crystal & symmetry & system & method & remark & result & expt. \\
\hline
RaSnO$_{3}$ & P6$_{3}$/mmc, #194 & - & DFT-HSE06 & - & calculated band gap E$_{g}$ 2.8 eV & - \\
TaW$_{2}$Pt & P4/nmm, #129 & - & revTPSS & - & magnetic moment 0.0 Bohr magnetons per atom & - \\
Ni(NO$_{3}$)$_{2}$ & P$\bar{1}$, #2 & - & r2SCAN+U+rVV10 & - & bulk modulus 29 GPa & - \\
Hf$_{12}$AgC$_{8}$S$_{8}$ & R$\bar{3}$m, #166 & - & DFT-r2SCAN & - & E$_{f}$ -1.3 eV atom⁻¹ & - \\
Cd$_{2}$Ga$_{2}$Te$_{5}$ & C2, #5 & - & r2SCAN+rVV10 & - & volume 33 Å³ per atom & - \\
Pd$_{3}$BiSbTe$_{2}$ & P3m1, #156 & - & r2SCAN+rVV10 & - & decomposition energy (negative if stable) 25 meV/atom; Fermi-level density of states 0.42 per eV per atom & - \\
WAl$_{3}$(001) surface & C2/m, #12 & - & PET-MAD & - & machine learning force field (MLFF) energy of nondissociative CO adsorption at MLFF-relaxed geometries -0.68 eV & - \\
KCo$_{2}$Ge$_{2}$ & I4/mmm, #139 & - & DFT-r2SCAN & - & G-modulus 26 GPa; Young's modulus E 51 GPa & - \\
BaSe$_{2}$ & C2/c, #15 & - & r2SCAN+rVV10 & - & magnetic moment 0.0 Bohr magnetons per atom & - \\
DyMgNi4 & F-43m & interstitial H & DFT-r2SCAN & 4f moments left out & single-atom hydrogen binding energy in the host 0.19 eV; volume occupied by a single inserted H atom 4.6 Å³; H-induced change in net cell magnetic moment (one atom added) -0.37 μB & - \\
Sr$_{8}$Ca$_{7}$CuO$_{16}$ & Fmmm, #69 & - & r2SCAN0 & - & E$_{f}$ -2.8 eV atom⁻¹ & - \\
BeGaAlGeN4 & Pc & - & DFT-r2SCAN & - & G-modulus 135 GPa; Young's modulus E 331 GPa & - \\
Zn$_{15}$PdTe$_{15}$ & Pmn2$_{1}$, #31 & - & DFT-HSE06 & - & calculated band gap E$_{g}$ 1.6 eV & - \\
Cu$_{2}$Ti$_{2}$O$_{5}$ & P$\bar{1}$, #2 & - & DFT-HSE06 & - & calculated band gap E$_{g}$ 2.7 eV & - \\
Mo2TcSi & P42/n & - & DFT-PBEsol & - & E$_{f}$ -0.2 eV atom⁻¹ & - \\
MgSe & P63/mmc & - & r2SCAN+rVV10 & - & G-modulus 18 GPa; Young's modulus E 48 GPa & - \\
Fe$_{2}$AlC & P6$_{3}$/mmc, #194 & - & DFT-r2SCAN & - & largest local moment 1.61 μB; net magnetization 0.00 T; magnitude of the spin polarisation of the Fermi-level density of states 0.00 %; magnetic energy difference ΔE = E$_{other}$ − E$_{FM}$ (lowest-energy other order) -57.9 meV per magnetic atom & - \\
NiCr2O7 & P21 & (100) surface, on: cation & r2SCAN+U & - & ΔE$_{ads}$(H$_{2}$O) at a metal/metalloid cation site -1.02 eV; relative energy of adsorption ΔE$_{ad}$(H$_{2}$O) − ΔE$_{ad}$(NH$_{3}$) at a surface metal or metalloid ion 0.41 eV & - \\
Sr$_{2}$GeVO$_{6}$(310) surface & I4/mmm, #139 & - & DFT-r2SCAN & - & γ$_{surf}$ 0.9 J/m^2 & - \\
Zn2Ge3O8 & P-3 & - & DFT-r2SCAN & - & ρ$_{calc}$ 6.28 g/cc; decomposition energy (negative if stable) 40 meV/atom; cohesion energy 4.61 eV atom⁻¹ & Zn2Ge3O8 (ordered spinel, P4332): density 5.72 g/cm³ (X-ray density) \\
BeSi$_{3}$As$_{2}$ & I$\bar{4}$m2, #119 & - & DFT-r2SCAN & - & E$_{f}$ -0.2 eV atom⁻¹ & - \\
Se$_{5}$S(11$\bar{2}$) surface & P1, #1 & - & r2SCAN+rVV10 & - & γ$_{surf}$ 0.2 J/m^2 & - \\
Ti$_{6}$IrPt$_{6}$Ge$_{2}$As$_{5}$ & P1, #1 & He$_{\mathrm{i}}$ defect & DFT-r2SCAN & in a cell of 20 atoms & single-atom helium binding energy in the host -0.69 eV; volume occupied by a single inserted He atom 3.0 Å³ & - \\
VGaAl$_{2}$(112) surface & I4/mmm, #139 & - & the study of adsorption in HSE06+D4 (starting from r2SCAN+rVV10's structures) & - & H adsorption energy (HSE06+D4) -0.60 eV & - \\
V$_{2}$OF$_{8}$ & C2/c, #15 & - & r2SCAN+U+rVV10 & - & ρ$_{calc}$ 3.47 g/cc; decomposition energy (negative if stable) 27 meV/atom & - \\
Cu$_{2}$NiAl & I4/mmm, #139 & - & DFT-PBEsol & - & volume 12 Å³ per atom & - \\
MgNi & Fd$\bar{3}$m, #227 & - & DFT-r2SCAN & - & ρ$_{calc}$ 4.67 g/cc; decomposition energy (negative if stable) 8 meV/atom; cohesion energy 3.32 eV atom⁻¹; Fermi-level density of states 0.72 per eV per atom & - \\
Cd5(SH)2S3BrCl & Pmn21 & - & HSE06+D3 & - & volume 23 Å³ per atom & - \\
cubic Zr$_{2}$C & - & - & DFT-r2SCAN & - & G-modulus 72.2 GPa; Young's modulus E 184 GPa & - \\
WMoO6 & P1 & - & DFT-r2SCAN & - & E$_{f}$ -2.2 eV atom⁻¹ & - \\
La2PdGa & Pmma & - & DFT-r2SCAN & - & ρ$_{calc}$ 7.04 g/cc; cohesion energy 4.43 eV atom⁻¹; Fermi-level density of states 0.707 per eV per atom & - \\
La2Mo2O9 & P1 & (100) surface & DFT-r2SCAN & - & γ$_{surf}$ 0.6 J/m^2 & - \\